Calculated properties

Crystal	Symmetry	Case	Theory	Remark	Result	measured
La-Ag-Au compound LaAgAu	P-6m2, hexagonal	-	vdW-DF	-	formation energy -0.6 eV per atom	-
Mn-Fe-Co compound MnFe2Co	C2/m, monoclinic	-	MEAM (force field)	without LO-TO splitting	highest zone-center phonon frequency 301 cm⁻¹	-
hexagonal MgCsCl3	P6_3/mmc, hexagonal	+1% biaxial strain parallel to (0001)	DFT-PBE	-	lowest optical phonon at the zone centre (negative if imaginary) 27.76 cm⁻¹; mean electronic relative permittivity 2.591; long-wavelength refractive index (mean over directions) 1.610; birefringence (extraordinary less ordinary index) 0.019	-
ordered AlSe0.5S0.5	P-6m2, hexagonal	+1.6% biaxial strain parallel to (0001)	PBE+D3(BJ)	-	energy relative to the unstrained cell 4.059 meV/atom; mean in-plane stress, positive in tension 1.881 GPa	-
Ge3S2Se	P2/m	-	PET-OMat-S (machine-learned potential)	-	lowest optical phonon at the zone centre (negative if imaginary) -134.4 cm⁻¹	-
PbF2	Fm-3m	-1.2% biaxial strain in the (001) plane	DFT-PBE	doubtful	hole mass (harmonic mean over directions) 4.502 m_e	-
LiSrIn3P4 (lithium strontium indium phosphide)	P-43m, cubic	-	DFT-PBEsol	-	lowest optical phonon at the zone centre (negative if imaginary) 57.45 cm⁻¹	-
fluorite-type CoSi2	Fm-3m, cubic	-3% biaxial strain parallel to (001)	AM05	-	density of states within about 0.2 eV of the Fermi level 0.339 states/eV per atom; mean Fermi velocity 7.337 10⁵ m/s; energy relative to the unstrained cell 17.48 meV/atom; mean in-plane stress, positive in tension -7.485 GPa	-
Pb2ZrSnO6 (lead zirconium tin oxide)	Pmm2, orthorhombic	cell parameters taken from Pb2TiSnO6	DFT-PBEsol	-	mean distance to the nearest neighbour 2.095 Å; mean distance from the Zr site to its 5 nearest neighbours 2.015 Å	-
SiC	I-4m2, tetragonal	+1% biaxial strain parallel to (001)	DFT (r2SCAN)	-	theoretical band gap 0.0 eV	unstrained SiC (2H, P63mc): band gap = 3.2 eV
BaCaW2O8	I-4	-1% biaxial strain in the (001) plane	DFT (LDA)	-	volume 14 Å³ per atom	-
Zn2CdPbO4 (zinc cadmium lead oxide)	P4mm, tetragonal	-	rev-vdW-DF2	doubtful	volume 15 Å³ per atom	-